{"compound": "Mg₂Pt₈Sb", "space_group": "P4/mmm", "method": "r2SCAN", "CIELAB lightness L*": 86, "redness (a*)": 1, "CIELAB b*": 2, "chroma in the CIE L*a*b* colour space": 2}